Calculated properties

calcite-type FeBO3; BLYP; theoretical band gap: 0.78 eV
rock-salt LiCl; PBE0@PBE; theoretical band gap: 8.56 eV [observed: band gap = 9.4 eV (rock salt, mostly low-temperature values)]
BePbSeS [Pmm2]; PBEsol; theoretical band gap: 0.00 eV
LiC [Immm], +2.4% biaxial strain in the (001) plane, other dimensions held; PBEsol; theoretical band gap: 3.33 eV